DFT results

Formula & Symmetry & Theory & Result \\
\hline
BaCaMgAsP & Cmc2$_{1}$, #36 & r2SCAN+rVV10 & RMS atomic displacement (Ba, a axis, 298 K) 0.098 Å; rms vibrational amplitude of Ba in the b direction at 298 K 0.097 Å; rms displacement of Ba along c at 298 K 0.133 Å; RMS atomic displacement (Ca, a axis, 298 K) 0.096 Å; rms vibrational amplitude of Ca in the b direction at 298 K 0.113 Å; rms displacement of Ca along c at 298 K 0.092 Å \\
Mg2MnNb2O8 & C2/c & r2SCAN+U & RMS atomic displacement (Nb, a axis, 298 K) 0.065 Å; rms vibrational amplitude of Nb in the b direction at 298 K 0.066 Å; rms displacement of Nb along c at 298 K 0.062 Å; RMS atomic displacement (O, a axis, 298 K) 0.083 Å; rms vibrational amplitude of O in the b direction at 298 K 0.080 Å; rms displacement of O along c at 298 K 0.078 Å \\
Rh$_{2}$O$_{3}$ (rhodium sesquioxide) & Pbcn, #60 & r²SCAN & RMS atomic displacement (Rh, a axis, 298 K) 0.047 Å; rms vibrational amplitude of Rh in the b direction at 298 K 0.046 Å; rms displacement of Rh along c at 298 K 0.047 Å; RMS atomic displacement (O, a axis, 298 K) 0.060 Å; rms vibrational amplitude of O in the b direction at 298 K 0.059 Å; rms displacement of O along c at 298 K 0.060 Å \\
chalcopyrite copper gallium disulfide & - & r²SCAN & rms displacement of Cu along c at 298 K 0.116 Å; rms displacement of Cu perpendicular to c at 298 K 0.115 Å; rms displacement of Ga along c at 298 K 0.087 Å; rms displacement of Ga perpendicular to c at 298 K 0.089 Å; rms displacement of S along c at 298 K 0.087 Å; rms displacement of S perpendicular to c at 298 K 0.086 Å \\
ordered TiGe$_{0.5}$Si$_{0.5}$ & P2$_{1}$/m, #11 & r²SCAN & RMS atomic displacement (Si, a axis, 298 K) 0.065 Å; rms vibrational amplitude of Si in the b direction at 298 K 0.061 Å; rms displacement of Si along c at 298 K 0.069 Å \\
SrAuScS$_{3}$ & P2$_{1}$/m, #11 & r²SCAN & RMS atomic displacement (Sr, a axis, 298 K) 0.105 Å; rms vibrational amplitude of Sr in the b direction at 298 K 0.089 Å; rms displacement of Sr along c at 298 K 0.139 Å; RMS atomic displacement (Au, a axis, 298 K) 0.107 Å; rms vibrational amplitude of Au in the b direction at 298 K 0.088 Å; rms displacement of Au along c at 298 K 0.117 Å \\
Mn$_{3}$Fe$_{2}$Si$_{3}$ & P6$_{3}$/mcm, #193 & r²SCAN & rms displacement of Mn along c at 298 K 0.078 Å; rms displacement of Mn perpendicular to c at 298 K 0.070 Å; rms displacement of Fe along c at 298 K 0.055 Å; rms displacement of Fe perpendicular to c at 298 K 0.064 Å; rms displacement of Si along c at 298 K 0.073 Å; rms displacement of Si perpendicular to c at 298 K 0.064 Å \\
NaSrP & P-62m, #189 & r2SCAN+rVV10 & rms displacement of Na along c at 298 K 0.114 Å; rms displacement of Na perpendicular to c at 298 K 0.119 Å; rms displacement of Sr along c at 298 K 0.102 Å; rms displacement of Sr perpendicular to c at 298 K 0.101 Å; rms displacement of P along c at 298 K 0.091 Å; rms displacement of P perpendicular to c at 298 K 0.098 Å \\
NaAgO & I4/mmm & r²SCAN & rms displacement of Na along c at 298 K 0.106 Å; rms displacement of Na perpendicular to c at 298 K 0.120 Å; rms displacement of Ag along c at 298 K 0.129 Å; rms displacement of Ag perpendicular to c at 298 K 0.108 Å; rms displacement of O along c at 298 K 0.114 Å; rms displacement of O perpendicular to c at 298 K 0.100 Å \\
ordered Hg$_{0.25}$Zn$_{0.75}$Te & Pmn2$_{1}$, #31 & r2SCAN+rVV10 & RMS atomic displacement (Te, a axis, 298 K) 0.115 Å; rms vibrational amplitude of Te in the b direction at 298 K 0.115 Å; rms displacement of Te along c at 298 K 0.111 Å \\
Sr$_{2}$CuZn$_{2}$P$_{3}$ & P6$_{3}$/mmc, #194 & r²SCAN & rms displacement of P along c at 298 K 0.087 Å; rms displacement of P perpendicular to c at 298 K 0.080 Å \\
WFeB & Pnma, #62 & r²SCAN & RMS atomic displacement (B, a axis, 298 K) 0.067 Å; rms vibrational amplitude of B in the b direction at 298 K 0.062 Å; rms displacement of B along c at 298 K 0.069 Å \\